First-principles data

| Crystal | Space group | Method | Formation energy [eV per atom] |
|---|---|---|---|
| IrTa3Zr2 | #194 | DFT-r2SCAN | -0.4 |